{"compound": "Langmuir–Hinshelwood step cyclo[C(C(C)(CH3))CCHC(CH3)(O)CHCH](a) + O(a) → cyclo[C(C(C)(CH2))CCHC(CH3)(O)CHCH](a) + OH(a) over Ru(10-11)", "method": "rev-vdW-DF2", "remark": "not checked against measurements", "reaction energy (each species adsorbed separately) [eV]": 0.37}
{"compound": "gaseous Mo(O2CH)", "system": "name: (formato)molybdenum", "method": "binary-encounter-Bethe (BEB) theory on Hartree-Fock orbitals with an ωB97M-V threshold", "remark": "not checked against measurements; Hartree-Fock's electronic state may differ from DFT's", "total electron-impact ionization cross section at 50 eV [Å²]": 8.97, "total electron-impact ionization cross section at 70 eV [Å²]": 9.67, "total electron-impact ionization cross section at 100 eV [Å²]": 9.65, "total electron-impact ionization cross section at 200 eV [Å²]": 8.03, "total electron-impact ionization cross section at 500 eV [Å²]": 4.92, "total electron-impact ionization cross section at 1000 eV [Å²]": 3.03}
{"compound": "bare TiN(100)", "system": "H2O adsorbed on a full inhibitor layer of 3-hexyne (bound by hexyne → C6H9* + ½ H2; 2.8 per nm²), 1.78 nm² cell", "method": "transition-state theory on optB88-vdW//r2SCAN+rVV10", "remark": "r2SCAN+rVV10 missed its lab check on layers' densities and losses", "Arrhenius activation energy of molecular desorption (250 °C) [eV]": 0.94, "log10 of the rate constant of molecular desorption in s⁻¹ (150 °C)": 5.4, "log10 of the rate constant of molecular desorption in s⁻¹ (250 °C)": 7.6, "log10 of the rate constant of molecular desorption in s⁻¹ (350 °C)": 9.0, "log10 of the rate constant of molecular desorption in s⁻¹ (450 °C)": 10.0}
{"compound": "amorphous In-Ga oxide (In:Ga = 1:1)", "system": "O atom (bonded to 3 In and 1 Ga at 1.88 to 2.36 Å), defect-free, quenched sample 3", "method": "LAK on r2SCAN geometries", "remark": "such values missed their lab check; a learned potential made the glass", "quadrupole coupling C_Q of ¹⁷O [MHz]": -2.03}